First-principles data

A Ga atom (bonded to 5 O at 1.87 to 2.03 Å) in melt-quenched amorphous InGaZnO₄ (quench rate 270 K/ps) (defect-free, quenched sample 1) was studied in DFT (r2SCAN) (remark: such values missed their lab check; a learned potential made the glass), where its ⁷¹Ga quadrupolar coupling constant C_Q equals 12.6 MHz and its EFG asymmetry parameter η equals 0.40.